DFT results

* V3B4 (space group Immm): PBEsol density of states within about 0.2 eV of the Fermi energy 0.409 states/eV per atom
* ordered Cd0.5Hg0.5Te (space group P-4m2): PBEsol wavenumber of the lowest-lying optical phonon at the Brillouin zone centre (negative if imaginary) 25.57 cm^-1
* CoNi2TeO6 (space group R3): PBE largest local magnetic moment (spin contribution) 2.547 μ_B
* ZnO, two-dimensional (2D) nanosheet: r²SCAN E_vac − E_VBM 4.4 eV
* Zr10AlSi6Sn (space group P-31m): vdW-DF-cx V/N 19 Å³ per atom
* ZrSiC2 (space group P3m1): PBE0@PBE calculated minimum direct energy gap 1.783 eV
* Cd3MnTe4 (space group Pmm2), +4.5% (001) biaxial strain: r²SCAN hole effective mass (harmonic mean over directions) 0.298 mₑ, largest local magnetic moment (spin contribution) 4.428 μ_B, energy difference ΔE with respect to the unstrained lattice 15.40 meV/atom, average of the two in-plane principal stresses (tension taken as positive) 1.557 GPa
* SiS2-type BeBr2: revPBE+D3(BJ) calculated minimum direct energy gap 5.763 eV
* ordered GeSe0.5Te0.5 (space group Cm): r²SCAN (remark: doubtful) CBM effective mass 0.21 mₑ
* MnCo3Ge2 (space group Pnma): PBE magnetic moment 1.0 μ_B/atom
* Pb2CuO3 (space group Immm): MACE-MPA-0 (machine-learned potential) V/N 16 Å³ per atom
* Pb2ZrSnO6 (space group Cm), +1.2% biaxial strain in the (001) plane: PBEsol energy difference ΔE with respect to the unstrained lattice 2.787 meV/atom, average of the two in-plane principal stresses (tension taken as positive) 2.809 GPa